## S_Sc substitutional defect at the Σ3 (112)[1-10] symmetric tilt GB in Al3Sc (L1_2), solute coverage of one atom per 1.64 nm²
r2SCAN results
remark: not checked against measurements
E_seg at the most stable segregation site, relative to a substitutional site in bulk Al3Sc (negative if bound): -1.98 eV

## substitutional P on Al sites at the Al3Sc(111)/TiN(111) interface (N-terminated TiN), areal solute density 1/0.87 nm⁻², commensurate 1:4 surface cells, θ = 0°, ε(TiN) = -3.4%, -3.4%
RPBE results
remark: not checked against measurements; an idealized interface, with no sites tried inside the TiN
E_seg at the most stable segregation site, relative to a substitutional site in bulk Al3Sc (negative if bound): -0.27 eV

## S-for-Sc substitution at the coincidence-site-lattice interface of Al3Sc(111) with O-terminated α-quartz SiO2(0001), areal solute density 1/0.87 nm⁻², commensurate 3:4 surface cells, θ = 30°, ε(SiO2) = 1.7%, 1.7%
r2SCAN results
remark: not checked against measurements; an idealized interface, with no sites tried inside the SiO2; the partner has distorted; a lower structure may exist; the solute relaxes over 1 Å off that site
E_seg at the most stable segregation site, relative to a substitutional site in bulk Al3Sc (negative if bound): -3.26 eV

## atom of silicon replacing scandium at the coincidence interface joining the (111) face of Al3Sc to the (0001) face of ruthenium, 0.87 nm² of interface per solute atom, supercell with 3:13 surface cells, rotation angle 16.1°, in-plane strains in Ru of 2.7% and 2.7%
RPBE results
remark: not checked against measurements; an idealized interface, with no sites tried inside the Ru; the solute relaxes over 1 Å off that site
E_seg at the most stable segregation site, relative to a substitutional site in bulk Al3Sc (negative if bound): -1.66 eV

## Si substituting for Al at the coincidence interface of Al3Sc(111) with two sheets of graphene, one solute atom per 0.87 nm², matched at 3:16 surface cells, rotated by 30°, graphene strained by 1.8% and 1.8%
rev-vdW-DF2 results
remark: not checked against measurements; an idealized interface, with no sites tried inside the graphene
E_seg at the most stable segregation site, relative to a substitutional site in bulk Al3Sc (negative if bound): -0.48 eV

## Si substituting for Al at the Al3Sc(111)/Ta-terminated WC-type TaN(0001) coincidence interface, solute occupying an Al site 1.1 Å from the interface plane, one per 0.87 nm², surface cells matched 1:4, rotated by 0°, TaN strained -1.6% and -1.6%
r2SCAN results
remark: not checked against measurements; an idealized interface, with no sites tried inside the TaN
solute segregation energy, referenced to a substitutional site in bulk Al3Sc (negative values favour segregation): -0.33 eV